First-principles data

cubic CuBSi4N4 (P-43m) / GGA-PBEsol / formation energy 1.19 eV per atom
monoclinic Zn3SbI3 (Pm) / LAK (remark: doubtful: it includes the strain energy of another functional's geometry) / formation energy -0.65 eV per atom
monoclinic BiPd4InSb2 (Cm), atomic ordering with Cm symmetry / HSE (remark: doubtful: it includes the strain energy of another functional's geometry) / formation energy -0.57 eV per atom
Zr5Se4 (I4/m) / LAK (remark: doubtful: it includes the strain energy of another functional's geometry) / formation energy -1.14 eV per atom
orthorhombic Al4Ga3As6Sb (Imm2) / PET-MAD-S 1.6 (machine-learned potential) / formation energy -0.49 eV per atom
tetragonal Ni6FeGe (P4/mmm) / SCAN (remark: doubtful: it includes the strain energy of another functional's geometry) / formation energy -0.21 eV per atom
trigonal Hf7TaN4 (P3m1) / r²SCAN / formation energy -1.32 eV per atom
rhombohedral Fe3Zn2Ge (R-3m) / WC (remark: doubtful: it includes the strain energy of another functional's geometry) / formation energy 0.05 eV per atom
rhombohedral Al6N5As (R3) / GGA-PBEsol / formation energy -1.10 eV per atom
Be3Zn3Se5Te (P3m1) / SevenNet-0 (machine-learned potential) / formation energy -0.65 eV per atom
rhombohedral Ga4CdSb4Se (R3m) / N12 / formation energy -0.22 eV per atom
hexagonal HgCaPH (P63mc) / MACE-MPA-0 (machine-learned potential) / formation energy -0.45 eV per atom
tetragonal MgGeO3 (P4mm) / r2SCAN+rVV10 / formation energy -2.13 eV per atom; vs measured: MgGeO3 (phase not stated): formation enthalpy = -1208.3 kJ/mol (298 K)
rhombohedral Ga2Hf2C (R-3m) / HSE / formation energy -0.63 eV per atom
monoclinic GaNi2S3 (Cm) / GGA-PBEsol / formation energy -0.54 eV per atom
Zn2GeSnAs4 (I-42m) / r²SCAN / formation energy -0.24 eV per atom
cubic Ru3Ge (Pm-3m) / SevenNet-l3i5 (machine-learned potential) / formation energy 0.02 eV per atom
hexagonal Pt5Si (P-62m) / PET-OMat-S (machine-learned potential) / formation energy -0.13 eV per atom
Pb3P2O8 (C2/m) / HSE (remark: doubtful: it includes the strain energy of another functional's geometry) / formation energy -1.97 eV per atom; vs measured: Pb3P2O8 (C2/c): formation enthalpy = -620.3 kcal/mol (single crystal, 298 K)
tetragonal ZrPb2O4 (I4/mmm) / HSE / formation energy -2.03 eV per atom
hexagonal Bi2Si3S9 (P63/m) / SCAN (remark: doubtful: it includes the strain energy of another functional's geometry) / formation energy -0.49 eV per atom
monoclinic CoRh2 (C2/m) / BEEF-vdW / formation energy 0.04 eV per atom
tetragonal Al4Ga2CdLa (P4/mmm) / PBEsol+D3 / formation energy -0.22 eV per atom
rhombohedral ZnPb6STe6 (R3m) / PET-OMAD-S (machine-learned potential) / formation energy -0.35 eV per atom
tetragonal Al5CoTi2 (P4/mmm) / r²SCAN (remark: doubtful) / formation energy -0.45 eV per atom
InAl3N3P (Cm) / r²SCAN / formation energy -0.77 eV per atom
tetragonal V7Ge (I4/mmm) / r²SCAN / formation energy -0.15 eV per atom
hexagonal NiMnGe (P63/mmc) / r2SCAN-L (remark: doubtful: it includes the strain energy of another functional's geometry) / formation energy -0.21 eV per atom
C6H5FN2 (P-1) / r2SCAN+D3(BJ) / formation energy -0.20 eV per atom
orthorhombic PbCs2F2Br2Cl2 (Fmmm) / GGA-PBEsol / formation energy -1.68 eV per atom
tetragonal SnMgLi2S4 (I-4) / PET-MAD-S 1.6 (machine-learned potential) / formation energy -1.25 eV per atom
tetragonal PbU (P4/mmm) / optB88-vdW (remark: doubtful: it includes the strain energy of another functional's geometry) / formation energy 0.36 eV per atom; vs measured: PbU (phase not stated): formation enthalpy = -37.6 kJ/mol (298 K)